Calculated properties

monoclinic MgN$_{2}$I$_{2}$ (C2/m) was studied in r2SCAN+rVV10 shifted to the HSE06 gap, where its refractive index n (λ → ∞) equals 1.84, its high-frequency dielectric constant ε$_{∞}$ equals 3.38, its real refractive index (589 nm) equals 1.88, its Δn(λ → ∞) equals 0.089, its optical anisotropy Δn (589 nm) equals 0.097 and its V-number equals 27.

Within r2SCAN, TaNbC2 (R-3m) is found to have a G of 224 GPa, an elastic modulus (E) of 547 GPa, a Poisson ratio of 0.22, a theoretical density of 11.1 g/cm³, an inverse volume compressibility of 325 GPa and a universal anisotropic index of 0.24.

Within r2SCAN, cubic ZnMn$_{2}$Cr (Fm$\bar{3}$m) is found to have an imaginary part of the interband dielectric function at 0.5 eV of 42, an imaginary part of the interband dielectric function at 0.75 eV of 36, an imaginary part of the interband dielectric function at 1 eV of 31, an imaginary part of the interband dielectric function at 1.25 eV of 26, an imaginary part of the interband dielectric function at 1.5 eV of 15 and an imaginary part of the interband dielectric function at 2 eV of 6.4.

Within r2SCAN + spin-orbit coupling, cubic BiGa$_{8}$As$_{7}$ (F$\bar{4}$3m) is found to have an E$_{g}$ (r2SCAN+SOC) of 0.00 eV.

monoclinic Mn$_{9}$Nb$_{2}$Sc (C2/m) was studied in r2SCAN, where its average Bader charge of Sc equals 1.56 e, its average Bader charge of Nb equals 0.64 e and its average Bader charge of Mn equals -0.32 e.

orthorhombic Ni$_{6}$OF$_{11}$ (Amm2) was studied in r2SCAN+U, where its single-crystal elastic constant C11 equals 221 GPa, its single-crystal elastic constant C12 equals 93.3 GPa, its single-crystal elastic constant C13 equals 89.6 GPa, its single-crystal elastic constant C22 equals 234 GPa, its single-crystal elastic constant C23 equals 29.2 GPa and its single-crystal elastic constant C33 equals 238 GPa.

Within r2SCAN, monoclinic ErDy$_{2}$Rb$_{3}$O$_{6}$ (C2/m) is found to have a NN Er–O separation of 2.29 angstrom, a NN Dy–O separation of 2.31 angstrom and a NN Rb–O separation of 2.90 angstrom.

orthorhombic Sn$_{4}$ZnBa (Cmcm) was studied in r2SCAN, where its wavelength of the reflectance dip equals 450 nm and its reflectance at the dip equals 57 %.

Within r2SCAN, cubic Pt$_{7}$Sb (Fm$\bar{3}$m) is found to have an E$_{form}$ of -0.10 eV atom⁻¹.

Within r2SCAN, monoclinic V$_{5}$Te$_{4}$ (C2/m) is found to have a single-crystal elastic constant C46 of 3.3 GPa.

Within r2SCAN+rVV10, trigonal La$_{2}$PbI$_{2}$ (P$\bar{3}$m1) is found to have an electron effective mass for density of states calculations of 1.1 m_e, a conduction-band effective DOS at 300 K of 2.9e+19 cm^-3, an energy separation between the two lowest conduction bands of 1.26 eV, a m$_{h}$ of 1.6 m_e, a hole DOS mass m$_{dh}$ of 3.0 m_e and a hole effective density of states (Nv) at 300 K of 1.3e+20 cm^-3.

Within r2SCAN+rVV10, monoclinic PaAuTlTe$_{3}$ (P2$_{1}$/m) is found to have a Pa-site μ$_{spin}$ magnitude (incl. SOC) of 0.79 μB.